DFT results

PBEsol predicts that a (110)-oriented surface of face-centered cubic Ti (11.5 Å thick layer) has a density of electronic states g(E) within roughly 0.2 eV on either side of the Fermi level of 1.573 states/eV per atom.

r2SCAN gives a two-dimensional crystal of MgSiTe3 (space group No. 160) (2 layers thick) a density of electronic states g(E) within roughly 0.2 eV on either side of the Fermi level of 0.418 states/eV per atom.

WC gives a (111)-oriented surface of awaruite (Ni3Fe) (8.1 Å thick layer) a density of electronic states g(E) within roughly 0.2 eV on either side of the Fermi level of 0.830 states/eV per atom and a maximum atom-resolved spin moment of 2.891 Bohr magnetons.

PBEsol gives a (110)-oriented surface of LaSb2 (space group No. 64) (4.5 Å thick layer) (remark: doubtful) a density of electronic states g(E) within roughly 0.2 eV on either side of the Fermi level of 0.268 states/eV per atom.

PBEsol predicts that In2CO (space group P-6m2) has a density of electronic states g(E) within roughly 0.2 eV on either side of the Fermi level of 0.127 states/eV per atom.

r2SCAN predicts that a two-dimensional crystal of ZrTi2SnTe8 (space group No. 10) (3 layers thick) has a density of electronic states g(E) within roughly 0.2 eV on either side of the Fermi level of 0.379 states/eV per atom.

r2SCAN predicts that the (110) surface of Ni2Cu3 (space group I4/mmm) (3.5 Å film) has a density of electronic states g(E) within roughly 0.2 eV on either side of the Fermi level of 0.804 states/eV per atom, a degree of spin polarisation around E_F of -64.01 % and a maximum atom-resolved spin moment of 0.681 Bohr magnetons.

PBEsol predicts that a (111)-oriented surface of cubic YSn3 (5.4 Å thick layer) (remark: doubtful) has a density of electronic states g(E) within roughly 0.2 eV on either side of the Fermi level of 0.613 states/eV per atom.